{"compound": "orthorhombic O3 V1 Yb1", "space_group": "Pnma", "method": "r2SCAN", "density [g/cm³]": 8.31, "energy above competing phases [meV/atom]": -47, "cohesive energy [eV/atom]": 6.20}
{"compound": "rhombohedral F48 Nb1 Pd8 Pt7", "space_group": "R-3", "method": "r2SCAN0", "density [g/cm³]": 6.27, "energy above competing phases [meV/atom]": 28}
{"compound": "YCuTe2", "space_group": "P3m1", "method": "r2SCAN+rVV10", "density [g/cm³]": 6.10, "cohesive energy [eV/atom]": 4.42}
{"compound": "tetragonal As1 Sc1 Te1", "space_group": "P4/nmm", "method": "r2SCAN+rVV10", "density [g/cm³]": 6.22, "energy above competing phases [meV/atom]": 40, "cohesive energy [eV/atom]": 4.38, "states at Fermi level [per eV per atom]": 0.32}
{"compound": "YSI", "space_group": "Pmmn", "measured": "YSI (hexagonal): density 4.03 g/cm³ (X-ray density)", "method": "optB86b-vdW", "density [g/cm³]": 4.09, "energy above competing phases [meV/atom]": 5}
{"compound": "monoclinic Cu1 Rh1 Te4", "space_group": "P2/m", "method": "r2SCAN+rVV10", "density [g/cm³]": 7.53, "energy above competing phases [meV/atom]": 7, "cohesive energy [eV/atom]": 3.57, "states at Fermi level [per eV per atom]": 0.34}
{"compound": "triclinic Bi16 Mn1 O56 Ti15", "space_group": "P-1", "method": "r2SCAN", "density [g/cm³]": 7.43, "energy above competing phases [meV/atom]": 38, "cohesive energy [eV/atom]": 5.41}
{"compound": "tetragonal Be1 Co1 Ta4", "space_group": "I422", "method": "r2SCAN", "density [g/cm³]": 14.61, "energy above competing phases [meV/atom]": 28, "cohesive energy [eV/atom]": 6.88, "states at Fermi level [per eV per atom]": 0.80}